Computed values

When Hf4TiC5 (space group I4/m) is calculated with Ziman's formula (on r²SCAN's electron-phonon coupling, with PBEsol's spin-orbit correction), the d ln ρ_e-ph/dT at T = 300 K (r2SCAN, SOC-corrected where applicable) is 0.492 % per K.
When L12 Ni3Sn (space group Pm-3m) is calculated with r2SCAN, the net magnetization is 0.00 μB per atom.
When Th2Cu2Sn (space group Cmmm) is calculated with r²SCAN+rVV10, the width of the spectral range with hyperbolic behavior is 0.00 eV, the metric chroma (C*) is 2, the CIELAB L* is 81.9, the red–green coordinate a* is 1, the CIE b* is 1 and the minimum plasma frequency over polarization directions is 3.26 eV.
We ran r²SCAN+U on Na2CuFeO4 (space group P2/m) and found that its volume per atom is 10.8 Å^3/atom.
When Re3Fe13 (space group Amm2) is calculated with r2SCAN, the shear modulus is 97 GPa and the Young's modulus is 254 GPa.
We ran strained cells' levels (r²SCAN, without spin-orbit coupling) on Ga4GeSb2Te (space group I-42m) and found that its conduction-band deformation potential is 5.3 eV.
When CuAu-ordered In0.5Ga0.5Sb (space group P-4m2) is calculated with HSEsol, the theoretical E_g^dir is 0.43 eV, the bandgap calculated with spin–orbit coupling (SOC) is 0.17 eV, the mass density is 5.75 g cm⁻³ and the formation energy ΔE_cp relative to the most competing phases is 17 meV per atom. As measured, In0.5Ga0.5Sb (alloy, F-43m) has a band gap of 0.43 eV.
We ran r²SCAN+rVV10 on Ag5Hg4P8Cl5 (space group C2/m) and found that its mass density is 6.11 g cm⁻³, its formation energy ΔE_cp relative to the most competing phases is -19 meV per atom and its E_coh per atom is 2.83 eV/atom.
We ran r²SCAN+rVV10, for the best-conducting or the mean polarisation on Ti3Mo13 (space group C2/m) (remark: above a zero of ε1 at 2.17 eV that is too damped to count) and found that its first plasmon energy E_p (best-conducting or mean polarisation) is 11.20 eV.
We ran r2SCAN on ordered AgIn0.5Ga0.5S2 (space group I-4) and found that its lattice thermal conductivity along the most conductive direction at 300 K (BTE, r2SCAN) is 0.87 W/(m K).
When KNi3S3 (space group P6_3/m) is calculated with r²SCAN+rVV10, the mass density is 4.15 g cm⁻³, the formation energy ΔE_cp relative to the most competing phases is 17 meV per atom, the E_coh per atom is 4.25 eV/atom and the electronic DOS g(E_F) is 0.09 per eV per atom.
We ran HSE06 on BaP8 (space group P-1) and found that its theoretical E_g^dir is 1.80 eV.
We ran r²SCAN+U on NiAsO4 (space group I4_1md) and found that its volume per atom is 9.3 Å^3/atom.
We ran r²SCAN, harmonic on PrCuZn (space group Pnma) and found that its frequency of the lowest-lying optic mode at the Brillouin-zone centre (r²SCAN, imaginary taken as negative) is 49 cm-1, its frequency of the top phonon branch at Γ at the r2SCAN level, ignoring LO-TO splitting is 178 cm-1, its lowest cell-doubling phonon frequency (r2SCAN, negative if imaginary) is 25 cm-1, its wavenumber of the largest imaginary mode at the r²SCAN level (written as negative, 0 if absent) is 0 cm-1, its r²SCAN maximum phonon frequency ω_max is 178 cm-1 and its centre of gravity of the r²SCAN vibrational density of states is 112 cm-1.
When AgGaGe2Se6 (space group Cc) is calculated with r2SCAN, the volume per atom is 27.3 Å^3/atom.
We ran r²SCAN+rVV10 on MnTa4S8 (space group P63/mmc) and found that its net magnetization is 0.30 μB per atom.
We ran r2SCAN on the (01-18) surface of ScSnO2 (space group R-3m) and found that its vacuum work function is 3.85 eV.
When MgBeSe2 (space group I-42d) is calculated with a model fitted to full electron-phonon transport (PBEsol, on bands fitted to HSE06's), the highest direction-averaged electron power factor (PF), modelled by a fit to full matrix elements is 5.2 μW/(cm K²).
We ran r²SCAN+rVV10 on ordered Hf0.5Zr0.5O2 (space group P2_1/c) and found that its mass density is 7.31 g cm⁻³, its formation energy ΔE_cp relative to the most competing phases is 65 meV per atom and its E_coh per atom is 7.78 eV/atom.
We ran r²SCAN, of the electrons alone, at long wavelengths on zincblende CdS and found that its birefringence Δn is 0.000 and its refractive index is 2.344. As measured, it has a refractive index of 2.5 (hawleyite, at 589 nm). As measured, CdS (hexagonal, P63mc) has a size of the birefringence of 0.023 (at 589 nm).
We ran Eliashberg theory (on r²SCAN's linear response, with PBEsol's spin-orbit correction) on aurostibite (AuSb2) and found that its Sommerfeld constant from r2SCAN with any spin-orbit coupling correction included is 3.86 mJ/(mol K²), its anisotropic Eliashberg T_c (r2SCAN, with any spin-orbit correction) is 0.2 K, its r2SCAN e-ph coupling parameter λ (incl. SOC correction, if any) is 0.40, its r2SCAN superconducting transition temperature from isotropic Eliashberg theory including any spin-orbit correction is 0.2 K, its clean-limit λ_L (r2SCAN, SOC-corrected where applicable) is 50 nm and its coherence length ξ of the defect-free superconductor from r2SCAN, with any correction for spin-orbit interaction is 4287 nm.
When Mn2FeGe (space group F-43m) is calculated with r2SCAN, the ΔE_f is -0.05 eV/atom.
We ran isotropic Eliashberg theory in r²SCAN on LiNiBe4 (space group F-43m) and found that its superconducting transition temperature from isotropic Eliashberg theory is 3.4 K.
When Ga4BiSb3 (space group P-43m) is calculated with PBEsol, the ΔE_f is -0.07 eV/atom.
When the (103) surface plane of Hf2Zn (space group I4/mmm) is calculated with r²SCAN+rVV10, the vacuum work function is 4.45 eV.
When L12 NbRu3 (space group Pm-3m) is calculated with PBEsol, the shear modulus is 143 GPa and the Young's modulus is 370 GPa.
When Ni2PdSe2 (space group I4/mmm) is calculated with r2SCAN, the shear modulus is 41 GPa and the Young's modulus is 110 GPa.
We ran r2SCAN on MgAg6Sn (space group P4/mmm) and found that its shear modulus is 23 GPa and its Young's modulus is 63 GPa.
We ran r2SCAN on Gd2O2Se (space group P-3m1) and found that its max. atomic moment is 6.86 μB, its net magnetization is 0.00 T and its energy of the lowest non-ferromagnetic order relative to the ferromagnetic state is -6 meV per magnetic atom.
When GaSiO3 (space group I41/a) is calculated with r2SCAN, the ΔE_f is -2.39 eV/atom.
When TiV2O7 (space group Pa-3) is calculated with r2SCAN, the ΔE_f is -2.75 eV/atom.
When ilmenite NiTiO3 (space group R-3) is calculated with Boltzmann equation in r²SCAN, the ratio of coherence conductivity κ_c to total lattice thermal conductivity κ_L at 300 K (BTE with the r2SCAN functional) is 4.06 % and the mean phonon Γ/ω at 300 K (r2SCAN BTE) is 2.13 %.